DFT results

r²SCAN predicts that neutral antisite Sc on the Hf sublattice (Sc_Hf) in Co4HfSc3 (space group Pmmm, orthorhombic) (32-site supercell) has a density of states within about 0.4 eV of the Fermi level of 0.417 states/eV per atom, a spin polarisation near the Fermi level of 13.86 %, a net spin moment of the cell of 5.312 μB and a largest spin moment on one atom of 1.097 μB.

rev-vdW-DF2 predicts that a neutral Ge-on-Pt antisite (next to 12 Pt) in Pt7Ge (space group Fm-3m) (32-atom cell) has a density of states within about 0.4 eV of the Fermi level of 0.904 states/eV per atom.

v2-sregTM gives As substituting for Ge (4-fold site) in La2Ni4AgGe3 (space group C222) (1 in 9) a density of states within about 0.4 eV of the Fermi level of 0.687 states/eV per atom.

mBEEF predicts that a Hf-on-Zr substitution (Hf_Zr) (site 3 of 3) in WTaZr3C5 (space group R3m, rhombohedral) (1-in-12 replacement) has a density of states within about 0.4 eV of the Fermi level of 0.213 states/eV per atom.

r2SCAN+rVV10 gives φ-In2Ag (space group I4/mcm, tetragonal) a density of states within about 0.4 eV of the Fermi level of 0.366 states/eV per atom.

r2SCAN+SOC predicts that a Pd-on-Pt substitution (Pd_Pt) in Cu3Pt3Ti2 (space group R32, rhombohedral) (1-in-12 replacement) has a density of states within about 0.4 eV of the Fermi level of 0.392 states/eV per atom.

HSE06 predicts that PdScGe (space group P31m, trigonal) has a density of states within about 0.4 eV of the Fermi level of 0.390 states/eV per atom.

r²SCAN gives a neutral Ti vacancy (V_Ti) in AlTiLaGe2 (space group I-4m2, tetragonal) (25-site supercell) a density of states within about 0.4 eV of the Fermi level of 0.602 states/eV per atom.

HSE06 predicts that Cu4Nb5Si4 (space group I4/m, tetragonal) has a density of states within about 0.4 eV of the Fermi level of 0.246 states/eV per atom.

optB88-vdW gives a Zr-on-Y substitution (Zr_Y) (next to 12 Si) in PtY2Si3 (space group P6/mmm, hexagonal) (1-in-8 replacement) a density of states within about 0.4 eV of the Fermi level of 0.321 states/eV per atom.

HSE06 gives Ge substituting for In in NbMn4In (space group F-43m) (1 in 4) a density of states within about 0.4 eV of the Fermi level of 0.494 states/eV per atom, a spin polarisation near the Fermi level of -16.95 %, a net spin moment of the cell of 52.82 μB and a largest spin moment on one atom of 3.665 μB.

HSE06 gives neutral antisite Mo on the Ta sublattice (Mo_Ta) (next to 5 Mo and 9 Ta) in MoTa (space group P4/nmm, tetragonal) (32-site supercell) a density of states within about 0.4 eV of the Fermi level of 0.560 states/eV per atom.

HISS predicts that TbTl3 (space group Pm-3m) (remark: not the ground state) has a density of states within about 0.4 eV of the Fermi level of 1.195 states/eV per atom, a spin polarisation near the Fermi level of -69.23 % and a largest spin moment on one atom of 6.057 μB.

mTASK gives a neutral interstitial B atom (B_i) in Co5Fe3 (space group R-3m, rhombohedral) (32-site supercell) a density of states within about 0.4 eV of the Fermi level of 0.500 states/eV per atom, a spin polarisation near the Fermi level of -52.63 %, a net spin moment of the cell of 74.8 μB and a largest spin moment on one atom of 3.153 μB.

LDA gives a neutral Cr-on-Sc antisite in Sc2Cr2CSi2 (space group C2/m) (28-atom cell) (remark: doubtful: the run may have ended in a false, metastable or unconverged electronic or spin state) a density of states within about 0.4 eV of the Fermi level of 0.665 states/eV per atom, a net spin moment of the cell of 0.000 μB and a largest spin moment on one atom of 0.000 μB.

PBEsol gives a Ni-on-Fe substitution (Ni_Fe) (next to 4 Al and 8 Fe) in AlGaFe6 (space group P4/mmm, tetragonal) (x_Ni = 8.33%) a density of states within about 0.4 eV of the Fermi level of 0.725 states/eV per atom, a spin polarisation near the Fermi level of -30.58 %, a net spin moment of the cell of 25.42 μB and a largest spin moment on one atom of 2.366 μB.

LDA gives a neutral Mg vacancy (V_Mg) in AlMg3Ba2 (space group R-3m, rhombohedral) (24-site supercell) a density of states within about 0.4 eV of the Fermi level of 0.824 states/eV per atom.

HSE06 predicts that Ni3Co (space group I4/mmm, tetragonal) (remark: doubtful: the run may have ended in a false, metastable or unconverged electronic or spin state) has a density of states within about 0.4 eV of the Fermi level of 0.418 states/eV per atom and a spin polarisation near the Fermi level of -52.36 %.

optB88-vdW predicts that a neutral vanadium vacancy (Vac_V) in V4ZrHf (space group F-43m, cubic) (24-site supercell) has a density of states within about 0.4 eV of the Fermi level of 1.667 states/eV per atom.

PBEsol gives a Ti-on-Ta substitution (Ti_Ta) in CrNb2Ta2C5 (space group R-3m, rhombohedral) (1-in-8 replacement) a density of states within about 0.4 eV of the Fermi level of 0.424 states/eV per atom, a spin polarisation near the Fermi level of 22.32 %, a net spin moment of the cell of 6.357 μB and a largest spin moment on one atom of 1.531 μB.

r²SCAN predicts that In3RuY2 (space group P63/mmc, hexagonal) has a density of states within about 0.4 eV of the Fermi level of 0.524 states/eV per atom.

r2SCAN+SOC predicts that a Pb-on-Ga substitution (Pb_Ga) in GaZr3N2 (space group P63/mmc, hexagonal) (1-in-6 replacement) has a density of states within about 0.4 eV of the Fermi level of 0.395 states/eV per atom.

HSE12 predicts that Nb10Si6C (space group P-31m) has a density of states within about 0.4 eV of the Fermi level of 0.359 states/eV per atom.

HSE06 gives a neutral La self-interstitial (La_i) in PdLa2As2 (space group P63/mmc, hexagonal) (30-site supercell) a density of states within about 0.4 eV of the Fermi level of 0.217 states/eV per atom.

optB88-vdW gives Y3Ge5 (space group P-62c) a density of states within about 0.4 eV of the Fermi level of 0.317 states/eV per atom.

BEEF-vdW gives RuLaAsO (space group P4/nmm, tetragonal) a density of states within about 0.4 eV of the Fermi level of 0.329 states/eV per atom.

r2SCAN+rVV10 predicts that a neutral Ni vacancy (V_Ni) in Ni4PtCo4 (space group I4/mmm, tetragonal) (27-site supercell) has a density of states within about 0.4 eV of the Fermi level of 0.888 states/eV per atom, a spin polarisation near the Fermi level of -67.84 %, a net spin moment of the cell of 32.14 μB and a largest spin moment on one atom of 2.073 μB.

PBEsol gives CuPt (space group Pmc21, orthorhombic) a density of states within about 0.4 eV of the Fermi level of 0.723 states/eV per atom.

r²SCAN predicts that Sn3InLa3 (space group P-1, triclinic) has a density of states within about 0.4 eV of the Fermi level of 0.644 states/eV per atom.

PBEsol predicts that ε-TaN (space group P-62m, hexagonal) has a density of states within about 0.4 eV of the Fermi level of 0.112 states/eV per atom.

r²SCAN predicts that V3Nb2HfN6 (space group P3m1, trigonal) has a density of states within about 0.4 eV of the Fermi level of 0.350 states/eV per atom.

HSE06 predicts that a neutral Nb vacancy (site 2 of 3) in Hf3Nb3TiC7 (space group Cm) (42-atom cell) has a density of states within about 0.4 eV of the Fermi level of 0.180 states/eV per atom.